DFT results

compound  space group  method  ρ [g/cm³]  energy relative to the most stable decomposition products [meV/atom]  cohesive energy (E$_{coh}$) [eV/atom]  total DOS at the Fermi energy [per eV per atom]
CrGe$_4$  P$\bar{3}$m1, No. 164  r²SCAN  5.41  27  3.78  0.04